B20 NiSi (P2_13, no. 198)
functional: r²SCAN
interband ε2 (3 eV): 10
interband ε2 (5 eV): 12

Sc2Ru3Ga3 (Pmmm)
functional: r²SCAN
interband ε2 (3 eV): 16
interband ε2 (5 eV): 11